Ge2SeS (Pmc21), (001) surface by r2SCAN+rVV10 => surface energy σ 0.26 J/m2
HfZrOsPdSb2 (Pmm2), (011) surface by r²SCAN (remark: may be polar) => surface energy σ 1.69 J/m2
intermetallic Fe2Ni3Pt3 (#229), (100)-oriented surface by r²SCAN => surface energy σ 2.30 J/m2
DyPaNi2B8 (dysprosium protactinium nickel boride) (#26), (121)-oriented surface, spin polarization neglected by r²SCAN => surface energy σ 1.98 J/m2
K3NaBe2F8 (potassium sodium beryllium fluoride) (#164), (01-11)-oriented surface by r²SCAN => surface energy σ 0.41 J/m2
half-Heusler LiCaP (F-43m), (111) surface by r²SCAN (remark: may be polar) => surface energy σ 0.73 J/m2
BeTa2SiO8 (#119), (310)-oriented surface by r²SCAN => surface energy σ 1.39 J/m2
YNi2InO7 (yttrium nickel indium oxide) (#91), (101)-oriented surface, spin polarization neglected by r2SCAN+U (remark: may be polar) => surface energy σ 1.49 J/m2
ordered In0.5Ga1.5O3 (#8), (010)-oriented surface by r²SCAN => surface energy σ 1.60 J/m2
BaZn2Sb2 (barium zinc antimonide) (#62), (010)-oriented surface by r2SCAN+rVV10 => surface energy σ 0.65 J/m2
ZnSiAs2 (P-42c), (100) surface by r2SCAN+rVV10 => surface energy σ 1.05 J/m2
AgCuGa2Se4 (silver copper gallium selenide) (#82), (121)-oriented surface by r²SCAN => surface energy σ 0.49 J/m2
CaZn9Si2 (calcium zinc silicide) (#141), (112)-oriented surface by r²SCAN => surface energy σ 0.61 J/m2
Ba3O (barium oxide) (#193), (11-21)-oriented surface by r2SCAN+rVV10 => surface energy σ 0.35 J/m2
Zn3Sn2P4Te (#36), (170)-oriented surface by r2SCAN+rVV10 => surface energy σ 0.74 J/m2
K6Mg3As4S12 (#220), (310)-oriented surface by r²SCAN (remark: perhaps lowered by a distortion) => surface energy σ 0.30 J/m2
Tl3ReO6 (thallium rhenium oxide) (#2), (102)-oriented surface by r²SCAN => surface energy σ 0.16 J/m2
intermetallic Ni2OsIr2 (#12), (101)-oriented surface, spin polarization neglected by r²SCAN => surface energy σ 2.76 J/m2
rock-salt CdTe (Fm-3m), (331) surface by r2SCAN+rVV10 => surface energy σ 0.42 J/m2
GdTaO3 (gadolinium tantalum oxide) (#38), (131)-oriented surface by r²SCAN (remark: may be polar) => surface energy σ 1.57 J/m2
Ba2MoO5 (P212121), (110) surface by r²SCAN => surface energy σ 0.47 J/m2
Pb4HfTi3O12 (lead hafnium titanium oxide) (#107), (001)-oriented surface by r²SCAN => surface energy σ 0.70 J/m2
Mn3Ta2O8 (manganese tantalum oxide) (#88), (211)-oriented surface by r²SCAN (remark: perhaps lowered by a distortion) => surface energy σ 0.96 J/m2
Ba2CdTaO6 (barium cadmium tantalum oxide) (#225), (100)-oriented surface by r2SCAN+D3 => surface energy σ 1.30 J/m2